crystal & space group & functional & shear modulus [GPa] & Young's modulus [GPa] \\
\hline
NbW$_{9}$ & P-1, #2 & r²SCAN & 148 & 382 \\